1. As4NbRb7 [Pmn2_1]: r2SCAN+rVV10 bulk modulus K 17 GPa
2. IrB3 [P63/mmc]: r2SCAN meta-GGA bulk modulus K 298 GPa
3. Ge2MnSe4 [Pnma]: r2SCAN+rVV10 bulk modulus K 36 GPa
4. CuMg2InSe4 [I-42m]: r2SCAN meta-GGA bulk modulus K 55 GPa
5. AgCoHf4 [F-43m]: r2SCAN meta-GGA bulk modulus K 134 GPa
6. Cd2S3Zn [Imm2]: r2SCAN meta-GGA bulk modulus K 66 GPa
7. juangodoyite C2CuNa2O6: r2SCAN+U bulk modulus K 53 GPa
8. ThIr3Ga2 [P6/mmm]: r2SCAN meta-GGA bulk modulus K 208 GPa